First-principles data

When a (110) slab of GeSiO4 (C222_1, orthorhombic) (5.1 Å film) is calculated with vdW-DF-cx, the ionization energy is 8.47 eV.